compound	space group	functional	remark	result
3R-MoSe2	R3m	GFN1-xTB (tight binding)	doubtful: it relaxed to a cell whose proportions differ from the given one's by over 8%	shear modulus (Hill average) 20.18 GPa; Young's modulus (Hill average) 52.43 GPa; elastic constant C11 127.6 GPa; elastic constant C12 31.86 GPa; elastic constant C13 9.86 GPa; elastic constant C33 63.47 GPa
tantalum niobium carbide (Ta5Nb2C7)	C2/m	PET-MAD-S 1.6 (machine-learned potential)	-	shear modulus (Hill average) 138.0 GPa; Young's modulus (Hill average) 349.4 GPa; Poisson's ratio (Hill average) 0.266
Ca2TeSe	P4/mmm	LAK	-	shear modulus (Hill average) 32.43 GPa; Young's modulus (Hill average) 78.97 GPa; Poisson's ratio (Hill average) 0.218; longitudinal speed of sound in a polycrystal 4.774 km/s; transverse speed of sound in a polycrystal 2.868 km/s; elastic Debye temperature 303.3 K
calcium silver arsenide (CaAgAs)	P-62m	DFT-PBEsol	doubtful	shear modulus (Hill average) 42.30 GPa; Young's modulus (Hill average) 105.7 GPa; elastic constant C11 122.4 GPa; elastic constant C12 40.14 GPa; elastic constant C13 45.82 GPa; elastic constant C33 124.2 GPa
vacancy-ordered double perovskite Cs2SnCl6	-	DFT-PBE	-	shear modulus (Hill average) 4.34 GPa; Young's modulus (Hill average) 11.10 GPa; elastic constant C11 13.03 GPa; elastic constant C12 6.08 GPa; elastic constant C44 5.03 GPa; Poisson's ratio (Hill average) 0.280
TaNbAs2Sb2	Cm	PET-OMat-S (machine-learned potential)	-	shear modulus (Hill average) 67.34 GPa; Young's modulus (Hill average) 166.5 GPa; highest zone-centre vibration of the computed cell 253.7 cm⁻¹
tantalum titanium zinc silicide (TaTiZnSi)	Fmmm	MACE-MPA-0 (machine-learned potential)	-	shear modulus (Hill average) 50.45 GPa; Young's modulus (Hill average) 137.7 GPa; highest zone-centre vibration of the computed cell 316.3 cm⁻¹
indium gallium scandium oxide (InGaSc2O6)	R3	SevenNet-l3i5 (machine-learned potential)	-	shear modulus (Hill average) 68.10 GPa; Young's modulus (Hill average) 180.5 GPa; elastic constant C11 284.7 GPa; elastic constant C12 147.8 GPa; elastic constant C13 115.0 GPa; elastic constant C33 236.8 GPa
Zn4SSeTe2	Cm	Stillinger-Weber (force field)	-	shear modulus (Hill average) 33.03 GPa; Young's modulus (Hill average) 87.30 GPa
BiSbSeTe2	R3m	PET-OMat-S+D3(BJ) (machine-learned potential)	-	shear modulus (Hill average) 22.17 GPa; Young's modulus (Hill average) 57.00 GPa; elastic constant C11 82.60 GPa; elastic constant C12 26.34 GPa; elastic constant C13 33.37 GPa; elastic constant C33 53.13 GPa
Ga8Al2AsP3Sb6	P1	PET-MAD-S 1.6+D3(BJ) (machine-learned potential)	-	shear modulus (Hill average) 36.55 GPa; Young's modulus (Hill average) 91.35 GPa; highest zone-centre vibration of the computed cell 384.7 cm⁻¹; energy of mixing from Ga4AlAs2Sb3 and Ga4AlP2Sb3 in the Cm structure -1.330 meV/atom
hafnium titanium chloride (HfTiCl8)	P2	PET-OMat-S+D3(BJ) (machine-learned potential)	-	shear modulus (Hill average) 6.20 GPa; Young's modulus (Hill average) 15.92 GPa; highest zone-centre vibration of the computed cell 444.2 cm⁻¹; energy of mixing from HfCl4 and TiCl4 in the P2/c structure -0.707 meV/atom
InGa3Al2P2As4	Pm	GFN1-xTB (tight binding)	-	shear modulus (Hill average) 28.99 GPa; Young's modulus (Hill average) 75.51 GPa; highest zone-centre vibration of the computed cell 382.5 cm⁻¹
PtCu5	Cmmm	MEAM (force field)	-	shear modulus (Hill average) 47.50 GPa; Young's modulus (Hill average) 129.1 GPa; Poisson's ratio (Hill average) 0.359; longitudinal speed of sound in a polycrystal 4.346 km/s; transverse speed of sound in a polycrystal 2.037 km/s; elastic Debye temperature 295.0 K
chromium molybdenum tungsten nitride (Cr2MoWN4)	Fmm2	PET-OMat-S (machine-learned potential)	-	shear modulus (Hill average) 144.2 GPa; Young's modulus (Hill average) 378.1 GPa; highest zone-centre vibration of the computed cell 648.8 cm⁻¹; energy of mixing from CrWN2 and CrMoN2 in the Pmm2 structure -1.171 meV/atom; Poisson's ratio (Hill average) 0.311; longitudinal speed of sound in a polycrystal 7.299 km/s
Cu2NiSn	Cmcm	MACE-MPA-0 (machine-learned potential)	-	shear modulus (Hill average) 43.63 GPa; Young's modulus (Hill average) 117.1 GPa; Poisson's ratio (Hill average) 0.342; longitudinal speed of sound in a polycrystal 4.460 km/s; transverse speed of sound in a polycrystal 2.186 km/s; elastic Debye temperature 304.4 K
Na3LiBr2Cl2	Cmm2	DFT-PBE	-	shear modulus (Hill average) 3.58 GPa; Young's modulus (Hill average) 10.02 GPa; highest zone-centre vibration of the computed cell 293.1 cm⁻¹; energy of mixing from Na3LiBr4 and Na3LiCl4 in the P-43m structure 2.893 meV/atom; Poisson's ratio (Hill average) 0.399; longitudinal speed of sound in a polycrystal 3.193 km/s
platinum palladium bismuth antimonide (Pt3PdBiSb7)	R3	MACE-MPA-0 (machine-learned potential)	-	shear modulus (Hill average) 39.48 GPa; Young's modulus (Hill average) 102.9 GPa; highest zone-centre vibration of the computed cell 172.3 cm⁻¹; energy of mixing from Pt3PdBi8 and Pt3PdSb8 in the R-3 structure 5.508 meV/atom; Poisson's ratio (Hill average) 0.303; longitudinal speed of sound in a polycrystal 3.716 km/s
InGa3Sb3As	Amm2	PET-OMat-S (machine-learned potential)	-	shear modulus (Hill average) 26.14 GPa; Young's modulus (Hill average) 65.56 GPa; highest zone-centre vibration of the computed cell 217.9 cm⁻¹; energy of mixing from InGa3Sb4 and InGa3As4 in the Amm2 structure -2.481 meV/atom; Poisson's ratio (Hill average) 0.254; Vickers hardness (empirical estimate) 3.947 GPa
Pb3S2Se	P-3m1	DFT-PBEsol	-	shear modulus (Hill average) 31.93 GPa; Young's modulus (Hill average) 80.87 GPa; elastic constant C11 98.42 GPa; elastic constant C12 29.99 GPa; elastic constant C13 45.01 GPa
yttrium aluminum fluoride (Y3AlF12)	Im-3m	SevenNet-l3i5 (machine-learned potential)	-	shear modulus (Hill average) 30.35 GPa; Young's modulus (Hill average) 80.97 GPa; highest zone-centre vibration of the computed cell 651.8 cm⁻¹; Poisson's ratio (Hill average) 0.334
Sn3GeSSe7	Pm	SevenNet-0+D3(BJ) (machine-learned potential)	-	shear modulus (Hill average) 9.97 GPa; Young's modulus (Hill average) 26.36 GPa
Sn4S5Se3	P3m1	MACE-MPA-0+D3(BJ) (machine-learned potential)	-	shear modulus (Hill average) 21.48 GPa; Young's modulus (Hill average) 53.30 GPa; elastic constant C11 118.2 GPa; elastic constant C12 40.36 GPa; elastic constant C13 8.96 GPa; elastic constant C33 31.02 GPa
manganese cobalt iron oxide (MnCoFe4O8)	F-43m	MACE-MPA-0 (machine-learned potential)	-	shear modulus (Hill average) 59.46 GPa; Young's modulus (Hill average) 157.8 GPa; highest zone-centre vibration of the computed cell 557.2 cm⁻¹; energy of mixing from CoFe2O4 and MnFe2O4 in the Fd-3m structure 12.00 meV/atom; Poisson's ratio (Hill average) 0.327; longitudinal speed of sound in a polycrystal 6.974 km/s